Within GW (G0W0@r2SCAN), the (10-10) surface plane of SrSn<sub>2</sub>Se<sub>3</sub> [P-3m1] (3.7 Å thick) is found to have a theoretical band-gap energy of 2.13 eV.
Ba<sub>2</sub>PtCu [R3m] was studied in PBEsol, where its E<sub>form</sub> equals -0.41 eV/atom.
The (10-10) surface plane of Hf<sub>2</sub>Co<sub>3</sub>Ge [P6<sub>3</sub>/mmc] (4.3 Å thick) was studied in optPBE-vdW, where its work function Φ equals 4.13 eV.
The (110) surface plane of AlY [Pm-3m] (10.1 Å thick) was studied in r2SCAN, where its electronic density of states near the Fermi level (within about 0.2 eV) equals 0.533 states/eV per atom.
LaY2Lu3O9 [Cm] was studied in r2SCAN, where its a-axis length equals 14.06 Å, its b-axis lattice constant equals 3.472 Å and its lattice parameter c equals 8.626 Å.
Within r2SCAN, bismuth replacing vanadium in A15 V<sub>3</sub>Au [Pm-3n] (1 out of 24) is found to have an a-axis length of 4.883 Å, an avg. dopant–NN distance (14 neighbors) of 2.933 Å and a ΔV<sub>atom</sub>/V<sub>atom</sub> of 2.706 %.
The (110) surface plane of CaZnTeO<sub>5</sub> [C2/c] (10.1 Å thick) was studied in HSE06, where its electron affinity (EA) equals 3.23 eV.
The (111) surface of Mg2C [Fm-3m] (12.5 Å film) was studied in WC, where its electron affinity (EA) equals 2.24 eV.
The (11-20) surface plane of TiNbMo [P3m1] (8.9 Å thick) was studied in optB88-vdW, where its work function Φ equals 4.13 eV.
Within r2SCAN, HfZrAuAg [P4mm] is found to have an E<sub>form</sub> of -0.37 eV/atom.
Cadmium replacing copper in a sheet of CuC<sub>4</sub>N<sub>2</sub>H<sub>4</sub>Cl<sub>2</sub> (1 out of 4) was studied in HSE06, where its electron affinity (EA) equals 3.93 eV.
Within HSE06, LaCuO<sub>3</sub> [Ama2] is found to have a theoretical largest eigenvalue gap in the neighborhood of the Fermi level of 2.472 eV and a theoretical HOMO-LUMO energy gap ΔE<sub>HL</sub> of 2.472 eV.
A neutral tantalum monovacancy in TaSnS<sub>2</sub>Se<sub>2</sub> [P-3m1] (simulation box of 24 atoms) was studied in TM, where its electronic density of states near the Fermi level (within about 0.4 eV) equals 0.280 states/eV per atom.
The (11-20) surface of InGa4PSb4 [R3m] (8.6 Å film) was studied in BLYP, where its electron affinity (EA) equals 3.51 eV.
A neutral native calcium interstitial in Ca<sub>3</sub>Cu<sub>4</sub> [R-3] (simulation box of 28 atoms) was studied in PBEsol (remark: doubtful: the cell, or its vacuum, may be too small for this result), where its electronic density of states near the Fermi level (within about 0.4 eV) equals 0.524 states/eV per atom.
A neutral sulfur monovacancy (site 2 of 5) in ordered Mg<sub>0.125</sub>Zn<sub>0.875</sub>S<sub>0.625</sub>Se<sub>0.375</sub> [Cm] (simulation box of 32 atoms) was studied in PBEsol, where its theoretical largest eigenvalue gap in the neighborhood of the Fermi level equals 1.666 eV and its theoretical HOMO-LUMO energy gap ΔE<sub>HL</sub> equals 1.666 eV.
Sr<sub>3</sub>LiAu<sub>2</sub>Sn<sub>3</sub> [R32] was studied in r2SCAN, where its theoretical density equals 6.885 g/cm3, its avg. NN distance r<sub>NN</sub> equals 3.022 Å, its a-axis length equals 8.473 Å, its lattice parameter c equals 11.87 Å, its mean nearest-neighbour (NN) distance of lithium for a coordination number of 3 equals 2.820 Å and its mean nearest-neighbour (NN) distance of gold for a coordination number of 3 equals 2.827 Å.
Within r2SCAN, neutral antisite silver on the ruthenium sublattice in RuAgCuO<sub>4</sub> [Imma] (simulation box of 28 atoms) (remark: doubtful) is found to have an electronic density of states near the Fermi level (within about 0.4 eV) of 0.389 states/eV per atom, a spin polarisation of the electronic states near the Fermi level of 13.12 %, a cell spin magnetic moment of 3.126 μ_B and a highest spin moment of any atom of 1.429 μ_B.
A neutral aluminum monovacancy in ordered In<sub>0.75</sub>Al<sub>0.25</sub>Sb [Pm] (pure-element reservoirs, 32-atom supercell) was studied in LDA (remark: doubtful: it includes the strain energy of another functional's geometry), where its ΔE<sub>f</sub> equals 2.58 eV.
Within HISS+SOC, the (100) surface plane of Pb<sub>7</sub>S<sub>2</sub>Se<sub>2</sub>Te<sub>3</sub> [P-1] (8.9 Å thick) is found to have an E<sub>vac</sub> − E<sub>VBM</sub> of 4.98 eV.
BeZn<sub>3</sub>Se<sub>3</sub>S [R3m] was studied in HSE06, where its bulk modulus K equals 69 GPa.
ordered Cs<sub>0.25</sub>Rb<sub>0.75</sub>F<sub>2</sub> [Immm] was studied in HSE06, where its E<sub>form</sub> equals -1.49 eV/atom.
Within MACE-MPA-0 (machine-learned potential), Hg<sub>3</sub>STe<sub>2</sub> [C2] is found to have an E<sub>form</sub> of -0.12 eV/atom.
A neutral sulfur monovacancy (3-fold site) in Bi<sub>2</sub>Sb<sub>4</sub>S<sub>2</sub>Te<sub>7</sub> [P3m1] (simulation box of 45 atoms) was studied in r2SCAN+D3(BJ), where its mean radial displacement of the defect's first coordination shell (positive outward) equals -0.016 Å and its max. displacement of host atoms equals 0.236 Å.
Within GAM, Sc<sub>5</sub>Bi<sub>3</sub>SbTe [Cm] (remark: doubtful: it includes the strain energy of another functional's geometry) is found to have an E<sub>form</sub> of -0.27 eV/atom.
Within vdW-DF3-opt1, chlorine replacing selenium in parkerite-type Rh<sub>3</sub>Bi<sub>2</sub>Se<sub>2</sub> (1 out of 8) is found to have an electronic density of states near the Fermi level (within about 0.4 eV) of 0.480 states/eV per atom.
Within PBEsol, a neutral Ni vacancy (next to 8 Al, 2 Co, 3 Ni and 1 Ru) in RuCo2Ni3Al6 [Pmm2] (24-atom cell) (remark: doubtful) is found to have a cell spin magnetic moment of 0.000 μ_B and a highest spin moment of any atom of 0.000 μ_B.
The (100) surface plane of YTaGe [P4/nmm] (10.0 Å thick) was studied in r2SCAN+SOC, where its electronic density of states near the Fermi level (within about 0.2 eV) equals 0.807 states/eV per atom.
Iron replacing niobium in cation-ordered rock-salt trilithium niobate (1 out of 4) was studied in LAK, where its theoretical largest eigenvalue gap in the neighborhood of the Fermi level equals 2.245 eV and its theoretical HOMO-LUMO energy gap ΔE<sub>HL</sub> equals 2.245 eV.
Within PBEsol, ordered NbW<sub>1.5</sub>Mo<sub>0.5</sub>C<sub>3</sub> [Pmm2] is found to have a bulk modulus K of 357 GPa.
Within rev-vdW-DF2, a neutral H interstitial in PdCu4In [F-43m] (24-atom cell, from the pure elements) (remark: doubtful: it includes the strain energy of another functional's geometry) is found to have a ΔE<sub>f</sub> of 0.44 eV.
VFe<sub>2</sub>Pb<sub>3</sub> [Cmmm] was studied in r2SCAN, where its cell volume per atom equals 21.0 Å³ per atom.